gas-phase silylation Cu(dmap)2 + SiHCl3 → Cu(SiCl3)(dmap) + Hdmap, Hdmap: 1-dimethylamino-2-propanol, dmap: 1-dimethylamino-2-propoxide; transition-state theory with Eckart tunneling on PW6B95-D3(BJ)//ωB97X-D3(BJ) (remark: not checked against measurements); base-10 logarithm of the limiting high-pressure rate constant k_∞ in cm³ molecule⁻¹ s⁻¹ at 100 °C: -18.3; base-10 logarithm of the limiting high-pressure rate constant k_∞ in cm³ molecule⁻¹ s⁻¹ at 200 °C: -17.9; base-10 logarithm of the limiting high-pressure rate constant k_∞ in cm³ molecule⁻¹ s⁻¹ at 300 °C: -17.6; base-10 logarithm of the limiting high-pressure rate constant k_∞ in cm³ molecule⁻¹ s⁻¹ at 400 °C: -17.4
reaction Cu(hfac)(vtms)* → Cu(hfac)* + vtms* on Al-terminated θ-CuAl2(001) precovered with 1.6 CH3CH(CH2)CH3 per nm², 1.83 nm² cell, hfac: hexafluoroacetylacetonate, vtms: vinyltrimethylsilane, SiC5H12; harmonic transition-state theory on optB88-vdW//rev-vdW-DF2 (remark: the same calculation in rev-vdW-DF2 missed its lab check on clean surfaces' barriers; the layer has a lower arrangement that the search missed; the barrier may be too high, as the path starts above the reactants' lowest state; the saddle has no imaginary mode on a rigid slab; the layer rearranges into a lower form than its reference; may be too fast, as any rise to the separated fragments isn't counted); log10(k_1/s⁻¹), forward step, T = 200 °C: 3.4; log10(k_1/s⁻¹), forward step, T = 300 °C: 5.2; log10(k_1/s⁻¹), forward step, T = 400 °C: 6.4; log10 of the reactive sticking probability at 300 °C, assuming no blocking by the layer: 0.0
tungsten carbide (W2C) (P-31m), Cr in solid solution, chemical-potential range limited by precipitation of the pure elements or by vacancies forming spontaneously, without other compounds as competing phases; optB86b-vdW on r2SCAN geometries (remark: not checked against measurements); activation energy for interstitial diffusion at equilibrium under W-rich conditions, referenced to the most stable site: 5.00 eV; activation energy for interstitial diffusion at equilibrium under C-rich conditions, referenced to the most stable site: 5.08 eV
diamond cubic Si (Fd-3m), S on Si's site next to interstitial H, in its lowest form at each charge; hybrid DFT (HSE06); defect level E(+1/0) − E_v, hydrostatic strain with ΔV/V₀ = -1.5%: 1.087 eV; defect level E(+1/0) − E_v, hydrostatic strain with ΔV/V₀ = +1.5%: 1.106 eV; CTL (+1/0) from the valence band edge at -1% strain, [110] uniaxial loading, most favourable orientation: 1.020 eV
vertical heterostructure of one PtSe2 monolayer on one polar α-In2Se3-type Al2Se3 monolayer, cells: 1×1 on 1×1, polar layer: strained to match, dipole toward PtSe2, fourfold side at the interface; rev-vdW-DF2 with spin-orbit coupling (remark: not checked against measurements); E_CBM(PtSe2) − E_vac(below the polar layer): -6.091 eV
P63mc 4H-SiC with 6.25% S occupancy of the C sublattice (3.0×10²¹ cm⁻³), neutral dopant array, 4 Si nearest neighbours, h site, unrelaxed cell (undoped r2SCAN lattice), site symmetry 3m; DFT (r2SCAN) (remark: not checked against measurements; the structure may be peculiar to so small a cell; another form is close in energy, and other methods may prefer it); mean NN distance d_NN of S: 2.246 Å; shortest S nearest-neighbor distance: 2.143 Å; maximum nearest-neighbour distance of S: 2.280 Å; S off-center displacement: 0.07 Å; mean radius R_1 of the replaced atom's first coordination shell in the dopant-free host: 1.886 Å; mean lattice strain Δa/a on cell relaxation: 1.113 %
monoclinic ZrO2 (P2_1/c), nitrogen-on-oxygen substitution paired with a strontium-on-zirconium substitution, charge +2, spin 1/2, on the O site with 3 Zr at a mean 2.09 Å, about C1 symmetry, nucleus: Zr with 6 O at 2.07 to 2.20 Å and 1 N at 2.41 Å, 2.41 Å from the atom with the most spin; PBEsol on HSE06 geometries; C_Q(⁹¹Zr): -44.5 MHz; site spin magnetisation (Voronoi-cell integration): -0.001 electrons
surface reaction MoF6* + SiI3* → MoF5* + SiFI3* on the Si-terminated (10-11) surface of hexagonal MoSi2; harmonic transition-state theory on optB88-vdW//rev-vdW-DF2 (remark: the same calculation in rev-vdW-DF2 missed its lab check on barriers; the surface itself rearranges; a much lower path may exist; only an estimate, as no saddle converged; further bonds break past the saddle); log10 k_b (s⁻¹ per site, unit coverages) at 300 °C: -2.2
wurtzite AlN with Mg on 25% of the cation sites and Hf on 25% of the cation sites, with the dopants filling whole columns along c, stress-free, Al24Mg12Hf12N48 cell; r2SCAN+rVV10; mean basal-plane Born effective charge of Al (⊥ c): 2.64 e; mean transverse (Born) effective charge Z*_T of Al for displacement and polarization along c: 2.72 e; mean basal-plane Born effective charge of Mg (⊥ c): 1.89 e; mean transverse (Born) effective charge Z*_T of Mg for displacement and polarization along c: 2.15 e; mean basal-plane Born effective charge of Hf (⊥ c): 3.50 e; mean transverse (Born) effective charge Z*_T of Hf for displacement and polarization along c: 4.32 e
dissociation of adsorbed HI into adsorbed H and I on Ru(0001) with 6.9 preadsorbed Cl atoms per nm², surface cell area 1.02 nm²; harmonic transition-state theory on optB88-vdW//rev-vdW-DF2 (remark: the same calculation in rev-vdW-DF2 missed its lab check on clean surfaces' barriers; any barrier to entering the layer is left out); log10 of the reactive sticking probability at 300 °C, assuming no blocking by the layer: -1.3
m-HfO2, silver-on-hafnium substitution, charge 0, spin 1/2, about C1 symmetry, nucleus: Hf with 7 O at 2.04 to 2.26 Å, 2.1 Å from the atom with the most spin; PBEsol on HSE06 geometries; site spin magnetisation (Voronoi-cell integration): -0.006 electrons
pristine (101) facet of anatase TiO2, C atom (in C6H14N; bonded to H, N and 2 C; C-N 1.47 Å, C-C 1.53 to 1.54 Å) of the adsorbed product of the step SiH3* → SiH2* + H* (earlier: SiH3(NiPr2) dissociates at its bond to NiPr2), areal coverage of 0.86 per square nanometer; r2SCAN ΔSCF on r2SCAN+rVV10 geometries (remark: not checked against measurements; the product may have lower forms); core-level C 1s binding-energy shift (relative to C bonded to H, N and 2 C in gaseous SiH3(NiPr2)): -0.59 eV; initial-state part of the C 1s shift (relative to C bonded to H, N and 2 C in gaseous SiH3(NiPr2)): 0.82 eV; final-state (screening) part of the C 1s shift (relative to C bonded to H, N and 2 C in gaseous SiH3(NiPr2)): -1.41 eV